DFT results

Compound & System & Functional & Remark & Binding energy (positive if bound) relative to 3 separate atoms of interstitial H 8.5 Å into the Si (Fermi level at the VBM of Si) [eV] \\
\hline
near-interface Si vacancy bearing 3 H atoms in the Si$_{3}$N$_{4}$/Si(001) stack & at a depth of 3.8 Å in the Si from interface 1 & HSE & one site in one model; includes a wider rearrangement of the stack; not checked against measurements & 4.31 \\